Within r2SCAN+rVV10//rev-vdW-DF2, Ir(CH₂CHCH₂)₂(CH₂CHCH)_ads on iridium (100) (remark: the same calculation in rev-vdW-DF2 missed its lab check) is found to have a reaction energy of formation from solid iridium, gaseous CH₄ and gaseous H₂ of 6.22 eV.